{"compound": "(010) monoclinic ruthenium tetraphosphide surface", "system": "4.7 Å thick layer", "method": "HSEsol", "electron affinity [eV]": 4.8}
{"compound": "CaCu6Al6", "space_group": "C2/m", "system": "neutral Al-on-Cu antisite (site 1 of 2), 26-atom cell, from the pure elements", "method": "GGA-PBEsol", "defect formation energy [eV]": 0.1}
{"compound": "(112̄0) hexagonal Ga1 N2 P1 Zr4 surface", "space_group": "P6̄m2", "system": "6.6 Å thick layer", "method": "r2SCAN meta-GGA", "density of states within about 0.2 eV of the Fermi level [states/eV per atom]": 0.495}
{"compound": "LaCu3O4", "space_group": "Pm-3n", "system": "Zn substituting for Cu, 1 in 12", "method": "r2SCAN meta-GGA", "density of states within about 0.4 eV of the Fermi level [states/eV per atom]": 0.379}